amorphous InGaZnO4 with a low mass density of 5.24 g cm⁻³, O atom (bonded to 1 In and 2 Ga; 3.14 Å from the defect) at interstitial H (charge +1; as a hydroxyl; nearest metals In at 2.6 Å, In at 2.7 Å, Ga at 3.0 Å, Ga at 3.1 Å and Zn at 3.1 Å); r²SCAN (remark: such values missed their lab check; a learned potential made the glass); electric quadrupole coupling constant C_Q of the O-17 nucleus 4.89 MHz; EFG asymmetry parameter η 0.38